PET-MAD-S 1.6 (machine-learned potential) gives CdHgSSe (Pmm2) a Voigt–Reuss–Hill shear modulus of 13.83 GPa, an E_Hill of 38.08 GPa, a Hill-averaged Poisson ratio of 0.376, a longitudinal wave velocity of the polycrystalline aggregate of 3.302 km s⁻¹, an isotropic aggregate V_S of 1.470 km s⁻¹ and an elastic Debye temperature θ_D of 163.6 K.
MACE-MPA-0 (machine-learned potential) predicts that orthorhombic La2Co3 (Cmce) (+2% biaxial strain in the (001) plane) has an elastic strain energy of 3.027 meV atom⁻¹ and a ⟨σ_∥⟩ (tension positive) of 1.219 GPa.
GGA-PBEsol gives cubic Al4Sb3N (P-43m) (on the lattice of Ga4Sb3N) (remark: without LO-TO splitting) a maximum zone-center phonon frequency (no LO-TO splitting) of 467 cm^-1.
rVV10 gives hexagonal ReNBr (P-6m2) a V/N of 15 Å³ per atom.